Formula, Case, Theory, ¹⁷O isotropic hyperfine coupling constant [MHz], Anisotropic part b of the ¹⁷O hyperfine interaction (A∥ = a_iso + 2b) [MHz], ¹⁷O quadrupole coupling constant [MHz], Integrated spin magnetization in the atom's Voronoi volume [electrons]
alpha-quartz O2Si, "N–Ga complex (N_O–Ga_Si), charge +1, spin 1/2, about C1 symmetry, nucleus: O with 2 Si at 1.59 to 1.63 Å, 2.72 Å from the atom with the most spin", DD-PBE0 on HSE06 geometries, -6.46, -3.72, -5.47, 0.018